Simulation summary

Pt$_4$Cu$_2$In$_2$B [I4/mmm, tetragonal] was studied in r2SCAN, where its magnitude of the In quadrupole coupling constant equals 92.4 MHz, its highest-frequency In NQR line equals 15.4 MHz, its principal EFG component V$_{zz}$ at the B site equals 1.33 ×10²¹ V/m², its (V$_{xx}$ − V$_{yy}$)/V$_{zz}$ at the B site equals 0.00, its magnitude of the B quadrupole coupling constant equals 1.30 MHz and its highest-frequency B NQR line equals 0.652 MHz.
Within r2SCAN+rVV10, KScSe$_4$ [P4/nbm, tetragonal] is found to have a magnitude of the Sc quadrupole coupling constant of 6.37 MHz, a highest-frequency Sc NQR line of 1.36 MHz, a principal EFG component V$_{zz}$ at the Se site of 52.2 ×10²¹ V/m² and a (V$_{xx}$ − V$_{yy}$)/V$_{zz}$ at the Se site of 0.19.
Ba2AgS2I2 [I4/mmm] was studied in r2SCAN+rVV10, where its magnitude of the I quadrupole coupling constant equals 17.8 MHz and its highest-frequency I NQR line equals 5.35 MHz.
Within r2SCAN, Rb$_2$CoAgH$_6$ [P$\bar{3}$m1, trigonal] is found to have a magnitude of the H quadrupole coupling constant of 0.066 MHz and a highest-frequency H NQR line of 0.051 MHz.
Within r2SCAN, LuAP [P6$_3$/mmc, hexagonal] is found to have a magnitude of the Al quadrupole coupling constant of 13.8 MHz and a highest-frequency Al NQR line of 4.15 MHz.
BaPd2Au3 [P6/mmm] was studied in r2SCAN, where its magnitude of the Pd quadrupole coupling constant equals 123 MHz and its highest-frequency Pd NQR line equals 36.8 MHz.
SrCa$_2$MnCl$_8$ [P2/m, monoclinic] was studied in r2SCAN+U+rVV10, where its magnitude of the Ca quadrupole coupling constant equals 0.634 MHz, its highest-frequency Ca NQR line equals 0.124 MHz, its principal EFG component V$_{zz}$ at the Mn site equals 1.44 ×10²¹ V/m², its (V$_{xx}$ − V$_{yy}$)/V$_{zz}$ at the Mn site equals 0.07, its magnitude of the Mn quadrupole coupling constant equals 11.5 MHz and its highest-frequency Mn NQR line equals 3.43 MHz.
Ca$_4$Bi$_2$Te [I$\bar{4}$2d, tetragonal] was studied in r2SCAN+rVV10, where its magnitude of the Bi quadrupole coupling constant equals 124 MHz, its highest-frequency Bi NQR line equals 20.1 MHz, its principal EFG component V$_{zz}$ at the Te site equals 5.21 ×10²¹ V/m² and its (V$_{xx}$ − V$_{yy}$)/V$_{zz}$ at the Te site equals 0.00.
Within r2SCAN+U, BiPuO$_4$ [I4$_1$/amd, tetragonal] is found to have a magnitude of the O quadrupole coupling constant of 0.920 MHz and a highest-frequency O NQR line of 0.263 MHz.
Mn$_2$Ru$_3$Ga [Cmmm, orthorhombic] was studied in r2SCAN, where its magnitude of the Ga quadrupole coupling constant equals 8.45 MHz and its highest-frequency Ga NQR line equals 4.37 MHz.
Within r2SCAN+rVV10, C$_{13}$H$_8$BrI$_2$NO [P$\bar{1}$, triclinic] is found to have a magnitude of the N quadrupole coupling constant of 3.82 MHz, a highest-frequency N NQR line of 2.87 MHz, a principal EFG component V$_{zz}$ at the Br site of 73.2 ×10²¹ V/m², a (V$_{xx}$ − V$_{yy}$)/V$_{zz}$ at the Br site of 0.07, a magnitude of the Br quadrupole coupling constant of 546 MHz and a highest-frequency Br NQR line of 273 MHz.
BaPdCr$_2$O$_8$ [P$\bar{3}$, trigonal] was studied in r2SCAN, where its magnitude of the Cr quadrupole coupling constant equals 8.34 MHz and its highest-frequency Cr NQR line equals 4.17 MHz.
Within r2SCAN, NiCuAu [C2/m, monoclinic] is found to have a magnitude of the Cu quadrupole coupling constant of 1.17 MHz and a highest-frequency Cu NQR line of 0.602 MHz.
Within r2SCAN, CsLiRe2O8 [P-3m1] is found to have a magnitude of the Li quadrupole coupling constant of 0.011 MHz, a highest-frequency Li NQR line of 0.005 MHz, a principal EFG component V$_{zz}$ at the Re site of 7.44 ×10²¹ V/m², a (V$_{xx}$ − V$_{yy}$)/V$_{zz}$ at the Re site of 0.00, a magnitude of the Re quadrupole coupling constant of 349 MHz and a highest-frequency Re NQR line of 105 MHz.
K$_2$MoF$_5$ [C2/c, monoclinic] was studied in r2SCAN+U, where its magnitude of the Mo quadrupole coupling constant equals 4.74 MHz and its highest-frequency Mo NQR line equals 1.40 MHz.
HfZr2NiIr2Al3 [Amm2] was studied in r2SCAN, where its magnitude of the Zr quadrupole coupling constant equals 28.1 MHz, its highest-frequency Zr NQR line equals 8.29 MHz, its principal EFG component V$_{zz}$ at the Ni site equals 2.77 ×10²¹ V/m², its (V$_{xx}$ − V$_{yy}$)/V$_{zz}$ at the Ni site equals 0.18, its magnitude of the Ni quadrupole coupling constant equals 10.8 MHz and its highest-frequency Ni NQR line equals 5.45 MHz.